Simulation summary

DFT (r2SCAN) predicts that Ru3Mo2V4 (No. 164) has a CIELAB lightness L* of 83, a CIE a* of 1, a CIE 1976 b* coordinate of 0.00 and a C* of 1.

DFT (r2SCAN) predicts that Fe3Mo2B2 (No. 65) has a CIELAB lightness L* of 79, a CIE a* of 0.00, a CIE 1976 b* coordinate of 2 and a C* of 2.

DFT (r2SCAN) gives Cu2IrZr3 (No. 65) a CIELAB lightness L* of 79, a CIE a* of 0.00, a CIE 1976 b* coordinate of 15 and a C* of 15.

DFT (r2SCAN) gives GaAg12Mg3 (No. 123) a CIELAB lightness L* of 92, a CIE a* of 0.00, a CIE 1976 b* coordinate of 19 and a C* of 19.

DFT (r2SCAN) predicts that CuLaSrGe3 (No. 69) has a CIELAB lightness L* of 73, a CIE a* of -2, a CIE 1976 b* coordinate of 0.00 and a C* of 2.

DFT (r2SCAN) predicts that Cu2RhMg6 (No. 164) has a CIELAB lightness L* of 88, a CIE a* of 0.00, a CIE 1976 b* coordinate of 1 and a C* of 1.

DFT (r2SCAN) gives Pd2AgBi (Fm-3m) a CIELAB lightness L* of 71, a CIE a* of 0.00, a CIE 1976 b* coordinate of -10 and a C* of 10.

DFT (r2SCAN) predicts that Zn8PtRh2 (No. 71) has a CIELAB lightness L* of 80, a CIE a* of -2, a CIE 1976 b* coordinate of 6 and a C* of 6.

DFT (r2SCAN) predicts that ScRh2Sn (I4/mmm) has a CIELAB lightness L* of 73, a CIE a* of 1, a CIE 1976 b* coordinate of 3 and a C* of 3.

DFT (r2SCAN) predicts that Rh2SiBi (Pmc21) has a CIELAB lightness L* of 77, a CIE a* of 0.00, a CIE 1976 b* coordinate of 2 and a C* of 2.

DFT (r2SCAN) gives Al3PtY2 (No. 166) a CIELAB lightness L* of 80, a CIE a* of 0.00, a CIE 1976 b* coordinate of 8 and a C* of 8.

DFT (r2SCAN) predicts that Rh3S4 (No. 227) has a CIELAB lightness L* of 74, a CIE a* of -3, a CIE 1976 b* coordinate of 0.00 and a C* of 3.

DFT (r2SCAN) predicts that Heusler Fe2TiSn (Fm-3m) has a CIELAB lightness L* of 73, a CIE a* of 3, a CIE 1976 b* coordinate of -5 and a C* of 6.

DFT (r2SCAN) gives Re2N (No. 194) a CIELAB lightness L* of 79, a CIE a* of 0.00, a CIE 1976 b* coordinate of 3 and a C* of 3.

DFT (r2SCAN) gives Sn4AgPt3Y2 (No. 115) a CIELAB lightness L* of 74, a CIE a* of 1, a CIE 1976 b* coordinate of 3 and a C* of 3.

DFT (r2SCAN) predicts that CuAgSe2 (No. 12) has a CIELAB lightness L* of 77, a CIE a* of 0.00, a CIE 1976 b* coordinate of 5 and a C* of 5.

DFT (r2SCAN) predicts that Pd3Cu2Zn (P4/mmm) has a CIELAB lightness L* of 83, a CIE a* of 0.00, a CIE 1976 b* coordinate of 6 and a C* of 6.

DFT (r2SCAN) predicts that GaCuIrNi (No. 216) has a CIELAB lightness L* of 78, a CIE a* of 4, a CIE 1976 b* coordinate of 0.00 and a C* of 4.

DFT (r2SCAN) predicts that SnIn3Sr2 (No. 8) has a CIELAB lightness L* of 82, a CIE a* of -4, a CIE 1976 b* coordinate of 0.00 and a C* of 4.

DFT (r2SCAN) predicts that AuZn12Ga6 (R-3) has a CIELAB lightness L* of 90, a CIE a* of 0.00, a CIE 1976 b* coordinate of -1 and a C* of 2.

DFT (r2SCAN) gives CrNiN2 (No. 122) a CIELAB lightness L* of 75, a CIE a* of -2, a CIE 1976 b* coordinate of -2 and a C* of 3.

DFT (r2SCAN) gives Ca6Ni2Au (Immm) a CIELAB lightness L* of 80, a CIE a* of 2, a CIE 1976 b* coordinate of 1 and a C* of 3.

DFT (r2SCAN) predicts that Mo4V3 (No. 148) has a CIELAB lightness L* of 82, a CIE a* of -2, a CIE 1976 b* coordinate of 3 and a C* of 3.

DFT (r2SCAN) gives AuPdRhY (No. 47) a CIELAB lightness L* of 78, a CIE a* of -1, a CIE 1976 b* coordinate of -3 and a C* of 3.

DFT (r2SCAN) predicts that Sn2CuTa (No. 129) has a CIELAB lightness L* of 79, a CIE a* of -1, a CIE 1976 b* coordinate of 1 and a C* of 1.

DFT (r2SCAN) gives Sc4NbRh5 (P4/mmm) a CIELAB lightness L* of 74, a CIE a* of 5, a CIE 1976 b* coordinate of 15 and a C* of 16.

DFT (r2SCAN) predicts that YCa4S5 (No. 139) has a CIELAB lightness L* of 34, a CIE a* of -2, a CIE 1976 b* coordinate of -11 and a C* of 11.

DFT (r2SCAN) predicts that LaAlGe (lanthanum aluminum germanide) (No. 194) has a CIELAB lightness L* of 73, a CIE a* of 3, a CIE 1976 b* coordinate of 3 and a C* of 4.

DFT (r2SCAN) predicts that Rh3Ni4 (No. 139) has a CIELAB lightness L* of 87, a CIE a* of 3, a CIE 1976 b* coordinate of -1 and a C* of 3.

DFT (r2SCAN) gives AlZnCa3 (No. 63) a CIELAB lightness L* of 80, a CIE a* of 6, a CIE 1976 b* coordinate of 7 and a C* of 9.

DFT (r2SCAN) gives Pd8Ga2Al (Immm) a CIELAB lightness L* of 82, a CIE a* of -1, a CIE 1976 b* coordinate of 1 and a C* of 1.

r²SCAN+rVV10 predicts that Th3LaAs4 (No. 65) has a CIELAB lightness L* of 58, a CIE a* of 0.00, a CIE 1976 b* coordinate of -9 and a C* of 9.